compound & symmetry & method & unscreened plasma energy of the conduction electrons [eV] & lowest bare plasma energy over all polarisations [eV] & lowest-energy plasmon [eV] & LSPR quality factor −ε′/ε″ (λ = 633 nm) & solar absorptivity of the opaque material [%] & visible light transmittance of a 10 nm film [%] \\
\hline
NbNi5Zn2 & I4/mmm & r2SCAN & 3.08 & 2.63 & 15.06 & 0.08 & 38 & 12 \\